- Sr₂AsCl (space group R3̄m): DFT-HSE06 theoretical smallest valence-to-conduction band gap at the same k-point 2.050 eV, harmonic mean of the directional hole effective masses 0.669 m_e, Hill-averaged shear modulus GH 17.24 GPa, VRH Young's modulus 43.25 GPa, elastic constant C11 62.82 GPa, elastic constant C12 20.01 GPa
- BaSr₃Pb₄Bi₄S₂ (space group Amm2), in the BaSr₃Ca₄Bi₄S₂ lattice: DFT-HSE06 theoretical smallest valence-to-conduction band gap at the same k-point 0.192 eV
- C17H22B10 (space group P-1), at 0.5 GPa: r²SCAN+D3(BJ) (remark: doubtful: the cell isn't fully relaxed) theoretical smallest valence-to-conduction band gap at the same k-point 2.172 eV
- MgAu2SiSe4 (space group I-42m): r²SCAN0 theoretical smallest valence-to-conduction band gap at the same k-point 1.763 eV
- Sc₅AlGaN₇ (space group R3m), ε_biax = -1.5% in the (0001) plane, all other strains zero: DFT-HSE06 theoretical smallest valence-to-conduction band gap at the same k-point 2.040 eV
- NiPbH6 (space group R-3m), +1.2% biaxial strain in the (10-10) plane: DFT-PBEsol theoretical smallest valence-to-conduction band gap at the same k-point 2.066 eV
- In₄Al₃Sb₇ (space group R3m): v2-sregTM theoretical smallest valence-to-conduction band gap at the same k-point 0.557 eV
- Cs₂CeBr₆ (space group P3̄m1), in the Cs₂CeCl₆ lattice: DFT-HSE06 theoretical smallest valence-to-conduction band gap at the same k-point 2.761 eV, Hill-averaged shear modulus GH 9.17 GPa, VRH Young's modulus 24.34 GPa, elastic constant C11 38.68 GPa, elastic constant C12 17.10 GPa, elastic constant C13 15.40 GPa
- InSiTe₃ (space group P3̄1m), +1% biaxial strain parallel to (0001): r²SCAN+D3(BJ) theoretical smallest valence-to-conduction band gap at the same k-point 0.958 eV
- arsenic monoselenide (AsSe) (space group P2₁/c), +1% strain applied along the [010] axis: HSE06+D3(BJ) theoretical smallest valence-to-conduction band gap at the same k-point 2.188 eV
- CdSnO₂ (space group Pmn2₁), +1.5% strain applied along the [010] axis: rev-vdW-DF2 (remark: doubtful: the gap is so narrow that the bands may be crossed or inverted) theoretical smallest valence-to-conduction band gap at the same k-point 0.438 eV
- SrGeP2O8 (space group C2/m), -1.2% biaxial strain in the (001) plane: DD-r²SCANH theoretical smallest valence-to-conduction band gap at the same k-point 8.901 eV, median energy of optical transitions 17.05 eV
- magnesium orthogermanate (Mg₂GeO₄) (space group Fd3̄m), at p = 7.5 GPa: DD-RSH-CAM theoretical smallest valence-to-conduction band gap at the same k-point 7.620 eV; vs expt.: Mg2GeO4 (spinel, Fd-3m): optical gap = 5.1 eV (film, spectroscopic ellipsometry)
- SnGaSiN₃ (space group Cc): DD-r²SCANH theoretical smallest valence-to-conduction band gap at the same k-point 3.224 eV, median energy of optical transitions 6.810 eV
- C16H8S3 (space group P212121): PBE0-1/3 theoretical smallest valence-to-conduction band gap at the same k-point 4.936 eV
- carbon oxysulfide (COS) (space group R3m): HSE06+D3(BJ) theoretical smallest valence-to-conduction band gap at the same k-point 6.249 eV, Hill-averaged shear modulus GH 3.25 GPa, VRH Young's modulus 8.23 GPa, elastic constant C11 9.09 GPa, elastic constant C12 3.94 GPa, elastic constant C13 0.81 GPa
- Cs₂CdPb (space group Cmcm): CAM-B3LYP theoretical smallest valence-to-conduction band gap at the same k-point 2.808 eV
- Au₂AsPO₈ (space group P4̄): DFT-HSE06 theoretical smallest valence-to-conduction band gap at the same k-point 3.602 eV
- AuCl3 (space group P21/c), at 4 GPa: r²SCAN+D3(BJ) theoretical smallest valence-to-conduction band gap at the same k-point 1.442 eV
- SrMoTeO₆ (space group P312): DFT-HSE06 theoretical smallest valence-to-conduction band gap at the same k-point 2.026 eV, harmonic mean of the directional hole effective masses 1.503 m_e
- NaAuH₂S₂ (space group Pm): rev-vdW-DF2 theoretical smallest valence-to-conduction band gap at the same k-point 0.944 eV
- LaCuCdAs2 (space group P3m1): r²SCAN0 theoretical smallest valence-to-conduction band gap at the same k-point 2.231 eV
- PZO (PbZrO₃) (space group Amm2), under +1.5% shear between [100] and [010]: DFT-HSE06 theoretical smallest valence-to-conduction band gap at the same k-point 3.998 eV, harmonic mean of the directional hole effective masses 0.567 m_e, strain-induced change in total energy 0.766 meV atom⁻¹, tangential stress 1.121 GPa
- Cs₃RhH₆ (space group Fm3̄m): DFT-HSE06 theoretical smallest valence-to-conduction band gap at the same k-point 4.304 eV